r2SCAN predicts that a substitutional vanadium impurity at the Cu site in cuprite (cuprous oxide) (remark: this charge state isn't settled) has a minimum V–O interatomic distance in charge state 0 of 1.96 Å and an off-center distance of the V dopant, charge state 0 of 0.01 Å.